formula & space group & system & functional & remark & result \\
\hline
InScO3 & P63/mmc & - & GGA-PBE & - & volume 13 Å^3/atom \\
LuOs$_2$Si$_2$ & I4/mmm & - & SCAN & - & electronic density of states near the Fermi level (within about 0.2 eV) 0.598 states/eV per atom \\
La$_2$MoN$_2$O$_2$ & P-6m2 & - & LAK & - & electronic density of states near the Fermi level (within about 0.2 eV) 0.120 states/eV per atom; highest spin magnetic moment among all atomic sites 1.247 μB \\
WMoS$_3$Se & P3m1 & -0.5% biaxial strain parallel to (0001) & PBE+D3(BJ) & - & volume 18 Å^3/atom \\
ZrIrSi2 & Pmn21 & - & GGA-PBE & - & volume 16 Å^3/atom \\
AgBiGe$_2$P$_4$ & I-4 & - & GGA-PBE & - & volume 24 Å^3/atom \\
Se$_2$MoO$_9$ & Cmmm & - & rSCAN & doubtful & electronic density of states near the Fermi level (within about 0.4 eV) 0.216 states/eV per atom \\
ScNbSe$_3$ & R-3 & - & SCAN & doubtful: it includes the strain energy of another functional's geometry & formation energy per atom -1.3 eV per atom \\
WSSe & - & nanosheet & HSE06 hybrid DFT & - & calculated E$_{gap}$ 2.2 eV \\
TiNbN$_2$ & Pmm2 & - & MACE-MPA-0 (machine-learned potential) & - & formation energy per atom -1.3 eV per atom \\
Al$_2$PAs & R3m & +0.5% biaxial strain parallel to (0001) & HSE06@PBE & - & calculated E$_{gap}$ 2.1 eV \\
MgZnAsCl & P3m1 & - & GGA-PBEsol & - & formation energy per atom -0.5 eV per atom \\
ScInN$_2$ & P3m1 & - & GGA-PBEsol & doubtful: it includes the strain energy of another functional's geometry & relative energy E$_{rel}$ (reference: P-3m1 ordering) 9.007 meV per atom \\
WMoS2Se2 & Pm & +3% biaxial strain in the (001) plane & rev-vdW-DF2 & - & volume 20 Å^3/atom \\
NbSnO$_4$ & Cmmm & at a pressure of 3 GPa & AM05 & - & electronic density of states near the Fermi level (within about 0.2 eV) 0.253 states/eV per atom \\
4H-Au & P6$_3$/mmc & - & MACE-MPA-0 (machine-learned potential) & - & lowest q = 0 optical phonon frequency ν$_{opt}$ (minus sign if imaginary) 28.61 cm^-1 \\